DFT results

We ran DFT-HSE06 on tin incorporated on the selenium sublattice (SnSe) in triclinic ordered GeSe₀.₂₅S₀.₇₅ (P-1) (alloy with an ordered atomic arrangement) (remark: this charge state isn't settled) and found that its distance from the Sn atom to its nearest neighbour, Ge (charge +4) is 2.70 Å, its displacement of the Sn atom from the lattice site (charge +4) is 1.82 Å, its distance from the Sn atom to its nearest neighbour, Ge (charge 0) is 2.68 Å, its displacement of the Sn atom from the lattice site (charge 0) is 0.20 Å, its distance from the Sn atom to its nearest neighbour, Ge (charge -2) is 2.65 Å and its displacement of the Sn atom from the lattice site (charge -2) is 0.11 Å.